{"formula": "Ta₂Mn₂FeAl", "sg": "No. 63", "xc": "MS0", "remark": "doubtful: it includes the strain energy of another functional's geometry", "E_form [eV/atom]": -0.24}